DFT-r2SCAN predicts that O₈S₂Ti in R3, No. 146 has a max. longitudinal piezo coefficient e of 0.23 C/m2, a maximum longitudinal piezoelectric coefficient d_33* of 5.1 pC/N, a highest piezoelectric d constant for shear deformation of 9.9 pC/N, a magnitude of the hydrostatic piezoelectric coefficient d_h of 0.5 pC/N, a maximum longitudinal g coefficient of 37.1 mV m/N and a max. coupling kt² of 0.5 %.